{"formula": "Ga₂Pd₂YLa", "sg": "#164", "xc": "DFT (r2SCAN)", "bandwidth of hyperbolic dispersion [eV]": 0.00, "average imaginary part of the interband relative permittivity (800–2500 nm)": 34}
{"formula": "ZnPtZr₂", "sg": "#38", "xc": "DFT (r2SCAN)", "bandwidth of hyperbolic dispersion [eV]": 0.00, "average imaginary part of the interband relative permittivity (800–2500 nm)": 42}
{"formula": "Pt₄Sr₃As₄", "sg": "#47", "xc": "DFT (r2SCAN)", "bandwidth of hyperbolic dispersion [eV]": 0.00, "average imaginary part of the interband relative permittivity (800–2500 nm)": 24}
{"formula": "Ga₄NiLu", "sg": "#63", "xc": "DFT (r2SCAN)", "bandwidth of hyperbolic dispersion [eV]": 0.00, "average imaginary part of the interband relative permittivity (800–2500 nm)": 44}
{"formula": "PdCoSc₂", "sg": "#123", "xc": "DFT (r2SCAN)", "bandwidth of hyperbolic dispersion [eV]": 0.00, "average imaginary part of the interband relative permittivity (800–2500 nm)": 19}
{"formula": "Zn₅Ir₂Ca", "sg": "#71", "xc": "DFT (r2SCAN)", "bandwidth of hyperbolic dispersion [eV]": 0.00, "average imaginary part of the interband relative permittivity (800–2500 nm)": 27}
{"formula": "PbPt₂Ac", "sg": "#51", "xc": "DFT (r2SCAN)", "bandwidth of hyperbolic dispersion [eV]": 0.00, "average imaginary part of the interband relative permittivity (800–2500 nm)": 32}
{"formula": "SrAu2Ga5", "sg": "C2/m", "xc": "DFT (r2SCAN)", "bandwidth of hyperbolic dispersion [eV]": 0.00, "average imaginary part of the interband relative permittivity (800–2500 nm)": 46}
{"formula": "AlAg₂Sc₃", "sg": "#123", "xc": "DFT (r2SCAN)", "bandwidth of hyperbolic dispersion [eV]": 0.00, "average imaginary part of the interband relative permittivity (800–2500 nm)": 29}
{"formula": "Al₁₂Ga₃Ag", "sg": "#123", "xc": "DFT (r2SCAN)", "bandwidth of hyperbolic dispersion [eV]": 0.00, "average imaginary part of the interband relative permittivity (800–2500 nm)": 97}
{"formula": "Zn2InGa6", "sg": "C2/m", "xc": "DFT (r2SCAN)", "bandwidth of hyperbolic dispersion [eV]": 0.00, "average imaginary part of the interband relative permittivity (800–2500 nm)": 88}
{"formula": "Zn₂Pt₃Hf", "sg": "#164", "xc": "DFT (r2SCAN)", "bandwidth of hyperbolic dispersion [eV]": 0.00, "average imaginary part of the interband relative permittivity (800–2500 nm)": 41}